DFT results

LuO8Y3 in Cm, no. 8 by r2SCAN meta-GGA → mean Y–neighbor distance (7 nearest neighbors) 2.323 angstrom, mean Lu–neighbor distance (7 nearest neighbors) 2.293 angstrom